Simulation summary

When SiHBr3 bound to the Si-terminated (210) face of HfSi (unit cell with b < c < a) is calculated with detailed balance with unit sticking on rev-vdW-DF2 (remark: this method missed its lab check on binding energies; some starts fell apart, so it may be short-lived), the log10 of the desorption rate constant in s⁻¹ at 200 °C is -4.7, the log10 of the desorption rate constant in s⁻¹ at 300 °C is -1.0 and the log10 of the desorption rate constant in s⁻¹ at 400 °C is 1.6.